First-principles data

## BiO12Tl2W3 (space group R-3m)
DFT-r2SCAN results
D(E_F) with spin-orbit interaction: 0.16 per eV per atom

## AlAu4Sc5 (space group P4/mmm)
DFT-r2SCAN results
D(E_F) with spin-orbit interaction: 0.59 per eV per atom

## Au2Pd3Zn4 (space group C2/m)
DFT-r2SCAN results
D(E_F) with spin-orbit interaction: 0.27 per eV per atom

## Hf2PtZn (space group P4/mmm)
DFT-r2SCAN results
D(E_F) with spin-orbit interaction: 0.66 per eV per atom
cohesive energy per atom with spin-orbit coupling (SOC): 5.29 eV atom⁻¹

## C2InSTa4 (space group P-6m2)
DFT-r2SCAN results
D(E_F) with spin-orbit interaction: 0.33 per eV per atom

## Au4CuSc5 (space group P4/mmm)
DFT-r2SCAN results
D(E_F) with spin-orbit interaction: 0.62 per eV per atom

## CuIn4SnS8 (space group R3m)
DFT-r2SCAN results
D(E_F) with spin-orbit interaction: 0.18 per eV per atom

## Y3Co2Sn7 (space group Cmmm)
DFT-r2SCAN results
D(E_F) with spin-orbit interaction: 0.54 per eV per atom

## HfMg2Rh3 (space group P4/mmm)
DFT-r2SCAN results
D(E_F) with spin-orbit interaction: 0.30 per eV per atom
cohesive energy per atom with spin-orbit coupling (SOC): 4.97 eV atom⁻¹

## Mg16AuAl12 (space group Cm)
DFT-r2SCAN results
D(E_F) with spin-orbit interaction: 0.35 per eV per atom

## AgPt8Y3 (space group R3m)
DFT-r2SCAN results
D(E_F) with spin-orbit interaction: 0.58 per eV per atom

## CoCsPuSe3 (space group Cmcm)
r²SCAN+rVV10 results
D(E_F) with spin-orbit interaction: 0.27 per eV per atom